[PBEsol against the same structure relaxed again] NbIrGe (space group Pnma), compare: structure: ΔE (PBEsol) with respect to the trial's reported lower-lying structure = 34 meV/atom